Computed values

Crystal, Case, Method, Remark, Result
monoclinic ZrO2(-111) hydroxylated to 4.5 bridged OH groups/nm², "C atom (bonded to 2 H and 2 C) of intact adsorbed Si(nPr)(OMe)3, 0.75 nm⁻² coverage", r2SCAN ΔSCF on r2SCAN+rVV10 geometries, "its lab check passed, but had no case like this; a bond of the surface opens", "C 1s BE (vs. E_vac of the adsorbate-free surface, one-point calibration to experiment) 290.18 eV"
clean Ge(100)-p(2×2) with buckled dimers, "C atom (in CH3; bonded to 3 H, and to Ge of the surface; one of 2 alike) of the adsorbed product of the step InMe2* → InMe* + Me* (earlier: InMe3 dissociates at its bond to Me), 0.78 nm⁻² coverage", r2SCAN ΔSCF on r2SCAN+rVV10 geometries, "its lab check passed, but had no case like this; the product may have lower forms", "C 1s BE (vs. E_vac of the adsorbate-free surface, one-point calibration to experiment) 288.64 eV"
α-cristobalite SiO2(101) with 4.9 single silanols per nm², "C atom (in a molecule with no bond to the surface; bonded to 3 H and N) of intact adsorbed MeNH2, coverage 0.61 per nm²", HSE06 ΔSCF on r2SCAN+rVV10 geometries, "its lab check passed, but had no case like this", "C 1s BE (vs. E_vac of the adsorbate-free surface, one-point calibration to experiment) 291.58 eV"
"Si(100)-(2×1), with one Br on each dimer atom", "C atom (in CH3; bonded to 3 H, and to Si of the surface) of reacted AlMe2Cl (split into CH3AlBrCl (with Br from the slab, with no bond to the surface) and CH3 (on Si)), coverage 0.85 per nm²", r2SCAN ΔSCF on r2SCAN+rVV10 geometries, "its lab check passed, but had no case like this; other products may be lower", "C 1s BE (vs. E_vac of the adsorbate-free surface, one-point calibration to experiment) 288.62 eV"
amorphous Al2O3 with 7.2 OH per nm², "C atom (bonded to 4 C; one of 2 alike) of intact adsorbed 2,2,6,6-tetramethyl-3,5-heptanedione (enol), coverage 0.45 per nm²", HSE06 ΔSCF on r2SCAN+rVV10 geometries, "its lab check passed, but had no case like this; one small patch, and a learned potential made the glass; the surface is metastable, as it has a lower form", "C 1s BE (vs. E_vac of the adsorbate-free surface, one-point calibration to experiment) 290.91 eV"
pristine Cu(100), "C atom (bonded to 3 H and Si; one of 3 alike) of intact adsorbed SiMe3Cl, 0.99 nm⁻² coverage", RPBE ΔSCF on r2SCAN+rVV10 geometries, "its lab check passed, but had no case like this; the hole is probably overscreened in this small cell", "C 1s BE (vs. E_F, one-point calibration to experiment) 284.61 eV"
am-HfO2 with a surface F concentration of 6.7 at./nm², "C atom (bonded to 3 H and In; C-In 2.19 Å) of intact adsorbed InMe3, 0.84 nm⁻² coverage", r2SCAN ΔSCF on r2SCAN+rVV10 geometries, "its lab check passed, but had no case like this; one small patch, and a learned potential made the glass; the surface is metastable, as it has a lower form", "C 1s BE (vs. E_vac of the adsorbate-free surface, one-point calibration to experiment) 289.17 eV"
pristine Mo(110), "C atom (bonded to N and 3 C) of intact adsorbed tBuNH2, 0.89 nm⁻² coverage", PBEsol ΔSCF on r2SCAN+rVV10 geometries, "its lab check passed, but had no case like this", "C 1s BE (vs. E_F, one-point calibration to experiment) 286.65 eV"
β-Si3N4 (0001) facet functionalized with NH2 at 6.0/nm² and NH at 6.0/nm², "C atom (in a molecule with no bond to the surface; bonded to 2 H, O and C; one of 3 alike) of intact adsorbed (3-aminopropyl)triethoxysilane, 0.67 nm⁻² coverage", PBEsol ΔSCF on r2SCAN+rVV10 geometries, "its lab check passed, but had no case like this", "C 1s BE (vs. E_vac of the adsorbate-free surface, one-point calibration to experiment) 291.02 eV"
pristine Ti(0001), "C atom (in C3H7Si; bonded to 2 H and Si, and to 3 Ti of the surface; one of 2 alike) of reacted SiMe3Cl (split into C3H7Si (on Ti), 2 × H (on Ti) and Cl (on Ti)), 0.84 nm⁻² coverage", PBEsol ΔSCF on r2SCAN+rVV10 geometries, "its lab check passed, but had no case like this; other products may be lower", "C 1s BE (vs. E_F, one-point calibration to experiment) 283.72 eV"
(100)-oriented Si0.5Ge0.5 in the 2×1 dimer reconstruction with one chemisorbed Cl at every dimer atom, "C atom (in C4H10AlO; bonded to 3 H and C; one of 2 alike) of reacted AlMe2(OiPr) (split into C4H10AlClO (with Cl from the slab, with no bond to the surface) and CH3 (on Ge)), 0.82 nm⁻² coverage", r2SCAN ΔSCF on r2SCAN+rVV10 geometries, "its lab check passed, but had no case like this; one random arrangement of the alloy; other products may be lower", "C 1s BE (vs. E_vac of the adsorbate-free surface, one-point calibration to experiment) 289.50 eV"
bare C54-TiSi2(001), "C atom (bonded to F, and to 2 Si and 2 Ti of the surface) of intact adsorbed CF, coverage 0.64 per nm²", RPBE ΔSCF on r2SCAN+rVV10 geometries, "its lab check passed, but had no case like this; the thin slab distorts; the surface is metastable, as it has a lower form; at best metastable, as a reacted form is lower", "C 1s BE (vs. E_F, one-point calibration to experiment) 284.74 eV"
bare Pnma-NiSi(010) (shortest cell edge along b), "C atom (bonded to O and Co) of intact adsorbed CoCp(CO)2, 0.89 nm⁻² coverage", r2SCAN ΔSCF on r2SCAN+rVV10 geometries, "its lab check passed, but had no case like this; the thin slab distorts; the surface is metastable, as it has a lower form; partly dissociated, with a bond stretched by over 18%", "C 1s BE (vs. E_F, one-point calibration to experiment) 285.88 eV"
pristine wurtzite ZnO(10-10), "C atom (in C4H10AlO; bonded to 3 H and C; one of 2 alike) of the adsorbed product of the step AlMe2(OiPr) → AlMe(OiPr)* + Me*, 0.75 nm⁻² coverage", PBEsol ΔSCF on r2SCAN+rVV10 geometries, "its lab check passed, but had no case like this; the product may have lower forms", "C 1s BE (vs. E_vac of the adsorbate-free surface, one-point calibration to experiment) 289.75 eV"
amorphous Ta2O5 with 4.7 OH per nm², "C atom (in C3H7AlO; bonded to H, O and 2 C) of the adsorbed product of the step O-H* + O-AlMe(OiPr)* → (O)2Al(OiPr)* + CH4 (earlier: AlMe2(OiPr) monomer binds at O-H and loses Me as CH4), coverage 0.79 per nm²", HSE06 ΔSCF on r2SCAN+rVV10 geometries, "its lab check passed, but had no case like this; one small patch, and a learned potential made the glass; the surface is metastable, as it has a lower form; the product may have lower forms", "C 1s BE (vs. E_vac of the adsorbate-free surface, one-point calibration to experiment) 291.23 eV"
(0001) face of ruthenium with 25% of its hcp hollows filled by oxygen in a 2×2 superstructure, "C atom (in a molecule with no bond to the surface; bonded to 2 H, O and C) of intact adsorbed SiMe3(OEt), 0.99 nm⁻² coverage", PBEsol ΔSCF on r2SCAN+rVV10 geometries, "its lab check passed, but had no case like this", "C 1s BE (vs. E_F, one-point calibration to experiment) 286.20 eV"
clean β-Ga2O3(010) surface, "C atom (in CH3; bonded to 3 H, and to Ga of the surface) of reacted AlMe2(OiPr) (split into C4H10AlO (on Ga and O) and CH3 (on Ga)), 0.73 nm⁻² coverage", PBEsol ΔSCF on r2SCAN+rVV10 geometries, "its lab check passed, but had no case like this; the surface is metastable, as it has a lower form; other products may be lower", "C 1s BE (vs. E_vac of the adsorbate-free surface, one-point calibration to experiment) 289.57 eV"
distorted cubic TaN(100) without adsorbates, "C atom (in C12H30N4W; bonded to 3 H and C; one of 6 alike) of reacted W(NtBu)2(NMe2)2 (split into C10H24N3W (on N and Ta) and C2H6N (on Ta)), 0.65 nm⁻² coverage", r2SCAN ΔSCF on r2SCAN+rVV10 geometries, "its lab check passed, but had no case like this; the thin slab distorts; the surface is metastable, as it has a lower form; the slab is probably too thin, so it may be 0.4 eV off; other products may be lower; the hole is probably overscreened in this small cell", "C 1s BE (vs. E_F, one-point calibration to experiment) 285.49 eV"
"hydroxylated hexagonal La2O3(0001), with 10.0 OH per nm²", "C atom (in C6H19N3OTa; bonded to 3 H and N; one of 6 alike) of the adsorbed product of the step O-Ta(NMe2)4* + H2O → O-Ta(NMe2)3(OH)* + HNMe2 (earlier: Ta(NMe2)5 binds at O-H and loses NMe2 as HNMe2), coverage 0.83 per nm²", PBEsol ΔSCF on r2SCAN+rVV10 geometries, "its lab check passed, but had no case like this; one of several forms of this termination; the surface is metastable, as it has a lower form; the product may have lower forms; a little less sure, as it converged slowly", "C 1s BE (vs. E_vac of the adsorbate-free surface, one-point calibration to experiment) 289.17 eV"
pristine Al(111), "C atom (in C8H13Pt; bonded to 3 H and Pt; one of 2 alike) of the adsorbed product of the step Pt(MeCp)Me3 → Pt(MeCp)Me2* + Me*, 0.91 nm⁻² coverage", PBEsol ΔSCF on r2SCAN+rVV10 geometries, "its lab check passed, but had no case like this; the product may have lower forms", "C 1s BE (vs. E_F, one-point calibration to experiment) 283.92 eV"
"bare CoSi2(111), ending in a Si-Co-Si trilayer", "C atom (bonded to H, 2 C and Hf) of intact adsorbed HfCp(NMe2)3, coverage 0.91 per nm²", RPBE ΔSCF on r2SCAN+rVV10 geometries, "its lab check passed, but had no case like this; partly dissociated, with a bond stretched by over 18%; the hole is probably overscreened in this small cell; a charge-transfer final state, so the main line may lie higher", "C 1s BE (vs. E_F, one-point calibration to experiment) 284.08 eV"
clean Cu2O(111) slab, "C atom (in C11H19O2; bonded to 3 H and C; one of 6 alike) of reacted 2,2,6,6-tetramethyl-3,5-heptanedione (enol) (split into C11H19O2 (on Cu) and H (on O)), 0.81 nm⁻² coverage", r2SCAN ΔSCF on r2SCAN+rVV10 geometries, "its lab check passed, but had no case like this; another termination may be more stable; the surface is metastable, as it has a lower form; includes a rearrangement of the slab; other products may be lower", "C 1s BE (vs. E_vac of the adsorbate-free surface, one-point calibration to experiment) 289.72 eV"
pristine Rh(111), "C atom (in C5H7O2; bonded to H and 2 C, and to Rh of the surface) of the adsorbed product of the step Cu(acac)2 → Cu(acac)* + acac*, 1.01 nm⁻² coverage", RPBE ΔSCF on r2SCAN+rVV10 geometries, "its lab check passed, but had no case like this; the product may have lower forms", "C 1s BE (vs. E_F, one-point calibration to experiment) 283.87 eV"
"cubic (zinc-blende) ZnS(110) with a 1:1 H2S:top-layer Zn ratio, one third of the H2S split to SH + H", "C atom (in C6H7N; bonded to H and 2 C; one of 5 alike) of reacted aniline (bonded to the surface, from which H2S came loose), 0.82 nm⁻² coverage", PBEsol ΔSCF on r2SCAN+rVV10 geometries, "its lab check passed, but had no case like this; the surface is metastable, as it has a lower form; other products may be lower", "C 1s BE (vs. E_vac of the adsorbate-free surface, one-point calibration to experiment) 289.42 eV"
bare AlN(10-10), "C atom (bonded to 3 H and N; one of 4 alike) of intact adsorbed Hf(NEtMe)4, coverage 0.59 per nm²", r2SCAN ΔSCF on r2SCAN+rVV10 geometries, "its lab check passed, but had no case like this; partly dissociated, with a bond stretched by over 18%; at best metastable, as a reacted form is lower", "C 1s BE (vs. E_vac of the adsorbate-free surface, one-point calibration to experiment) 290.30 eV"
"chlorinated rutile TiO2(110), with 2.6 terminal Cl and 2.6 bridging Cl per nm²", "C atom (bonded to 3 H and O) of intact adsorbed MeOH, 0.87 nm⁻² coverage", HSE06 ΔSCF on r2SCAN+rVV10 geometries, "its lab check passed, but had no case like this", "C 1s BE (vs. E_vac of the adsorbate-free surface, one-point calibration to experiment) 292.69 eV"
pristine Ta(110), "C atom (in C14H17Ru; bonded to 2 H and 2 C; one of 2 alike) of reacted Ru(EtCp)2 (split into C14H17Ru (on Ta) and H (on Ta)), 0.81 nm⁻² coverage", RPBE ΔSCF on r2SCAN+rVV10 geometries, "its lab check passed, but had no case like this; other products may be lower; a charge-transfer final state, so the main line may lie higher", "C 1s BE (vs. E_F, one-point calibration to experiment) 285.26 eV"
clean 4H-SiC (11-20), "C atom (bonded to 3 H and C) of intact adsorbed acetic acid, 0.93 nm⁻² coverage", HSE06 ΔSCF on r2SCAN+rVV10 geometries, "at best metastable, as a reacted form is lower", "C 1s BE (vs. E_vac of the adsorbate-free surface, one-point calibration to experiment) 290.07 eV; binding energy offset of the carbon 1s photoemission peak from the substrate's own peak 2.17 eV"
pristine W(110), "C atom (in C5H7CuO2; bonded to O and 2 C, and to W of the surface) of the adsorbed product of the step Cu(acac)2 → Cu(acac)* + acac*, 0.88 nm⁻² coverage", PBEsol ΔSCF on r2SCAN+rVV10 geometries, "its lab check passed, but had no case like this; the product may have lower forms", "C 1s BE (vs. E_F, one-point calibration to experiment) 285.10 eV"
"bare diamond(100), with symmetric dimers (2×1)", "surface C atom (bonded to 3 C, and to Mo of the adsorbate; level with the adsorbate-free surface's top heavy atom; one of 2 alike) beside intact adsorbed MoO2Cl2, coverage 0.99 per nm²", r2SCAN ΔSCF on r2SCAN+rVV10 geometries, "its lab check passed, but had no case like this; partly dissociated, with a bond stretched by over 18%", "C 1s BE (vs. E_vac of the adsorbate-free surface, one-point calibration to experiment) 289.71 eV; binding energy offset of the carbon 1s photoemission peak from the substrate's own peak -1.24 eV; C 1s CLS in the initial-state approximation, relative to the substrate peak -0.87 eV; core-hole screening contribution to the C 1s BE shift relative to the substrate signal -0.37 eV"